Formula	Space group	Functional	Heat of formation [eV per atom]
V4Rh4Ga2BiSb	I-4	DFT (PBEsol)	-0.23